DFT results

- Na2AgAuSe2 (space group P-6m2): PET-OMat-S (machine-learned potential) ΔH$_f$ -0.57 eV per atom
- Ni3PdTl8 (space group Pm-3m): GGA-PBEsol atomic volume 21.8 Å³ per atom
- SrSc$_2$HfO$_6$ (space group P-3m1, #164): HSE calculated band gap 4.80 eV
- RbNaH2 (space group Amm2): GGA-PBEsol highest Γ-point phonon frequency of the simulation cell 872.5 cm⁻¹
- Pt$_2$SO (space group Fmmm, #69): LDA (remark: doubtful: it includes the strain energy of another functional's geometry) PtS–PtO mixing energy (P42/mmc endmembers as reference) 64.30 meV per atom
- BaO (space group P63mc): DD-RSH-CAM calculated band gap 5.00 eV [experiment: BaO (rocksalt, Fm-3m): band gap 4.0 eV]
- AgCuSn (space group I4/mmm, #139): LDA ΔH$_f$ 0.02 eV per atom
- LaYPt$_2$ (space group Amm2, #38), -0.8% biaxial strain parallel to (001): r²SCAN frequency of the lowest Γ-point optical mode (negative values denote imaginary frequencies) 66.75 cm⁻¹
- Ca$_2$SnTe$_2$Se (space group C2/m, #12): GGA-PBEsol (remark: doubtful: it relaxed to a cell whose proportions differ from the given one's by over 8%) ΔH$_f$ -1.25 eV per atom
- MgLaYAl (space group F-43m, #216): GGA-PBEsol bulk modulus B 51 GPa
- Mo$_4$S$_3$SeTe$_4$ (space group P3m1, #156), +0.8% biaxial strain parallel to (0001): rVV10 frequency of the lowest Γ-point optical mode (negative values denote imaginary frequencies) 14.93 cm⁻¹
- Zn$_3$WN$_4$ (space group I-42m, #121), -2% biaxial strain parallel to (100): PET-OMat-S (machine-learned potential) total energy per atom referenced to zero strain 5.839 meV per atom, average in-plane stress (σ$_{xx}$ + σ$_{yy}$)/2 (tensile > 0) -3.740 GPa